Task: estimate the HSE06 hybrid DFT result for Li7O2I3 (I4/mmm).
Answer: calculated smallest direct gap 5.516 eV

Q: What does DFT (PBEsol) give for MgAu2GeS4 (I-4) (remark: doubtful: the gap is so narrow that the bands may be inverted)?
A: The effective mass of electrons is 0.07 m0.

Task: estimate the r2SCAN meta-GGA result for Y2In3Al3 (Pmmm).
Answer: heat of formation -0.45 eV/atom

Q: What does r2SCAN+D3(BJ) give for InSeF (C2/m)?
A: The orientationally averaged effective hole mass (harmonic average) is 0.697 m0.